* tetragonal rutile SnO2, F substituting for O, charge +1, defect conc. 1E20 cm-3, w/o free-carrier scattering: PBEsol (partly with r²SCAN force constants) + T-matrix and Boltzmann transport (remark: the same calculation in r2SCAN missed its lab check on dopants that give free carriers; the defect's scattering is probably a little low) lattice thermal conductivity at 300 K (perpendicular to c) 30.6 W/(m K), lattice thermal conductivity at 300 K (along c) 44.5 W/(m K)
* Al1 N1, Fe substituting for Al, charge state -1, 4 unpaired electrons, free-carrier scattering neglected, defect concentration 1 × 10²⁰ cm⁻³, directionally averaged: r²SCAN + T-matrix and Boltzmann transport (remark: this method missed its lab check on dopants that give free carriers; leaves out scattering by the defect's spin or reorientation) lattice thermal conductivity at 300 K (with only the defect's mass change) 229 W/(m K)
* β-Si3N4 (P63/m), As substituting for Si, charge +1, defect conc. 1E20 cm-3, w/o free-carrier scattering: r²SCAN + T-matrix and Boltzmann transport (remark: this method missed its lab check on dopants that give free carriers; the defect's scattering is probably a little low; this method makes the pure crystal's conductivity far too high) lattice thermal conductivity at 300 K (perpendicular to c) 88.7 W/(m K), lattice thermal conductivity at 300 K (along c) 167 W/(m K)
* 4H-SiC (P63mc), Zn interstitial defect, 4H structure, charge state +2, electron-phonon scattering not included, defect density 1e20 cm^-3: PBEsol (partly with r²SCAN force constants) + T-matrix and Boltzmann transport (remark: the same calculation in r2SCAN missed its lab check on dopants that give free carriers; the defect's scattering is probably a little low) lattice thermal conductivity at 300 K (perpendicular to c) 168 W/(m K), lattice thermal conductivity at 300 K (along c) 151 W/(m K)